crystal, space group, system, theory, remark, result
Hf3TaN, Pm-3m, -, PET-OMat-S (machine-learned potential), -, bulk modulus B_0 166 GPa
C5H9NO6S, P-1, -, LDA, doubtful, hole effective mass (harmonic mean over directions) 6.826 m0
RbMnVF6, P312, keeping the KMnVF6 lattice, PBEsol+DMFT, -, maximum dynamically screened moment of a d shell in the paramagnetic state 4.909 μ_B; maximum instantaneous local moment of a d shell 4.918 μ_B
Ge4SeTe3, Cm, -, r2SCAN, doubtful, electron effective mass m* 0.22 m0